First-principles data

PET-MAD-S 1.6 (machine-learned potential) run on fluorite-type CoSi2 in #225, (110)-plane biaxial strain: -2.25% (remark: without LO-TO splitting) finished: highest Γ-point phonon frequency = 356 1/cm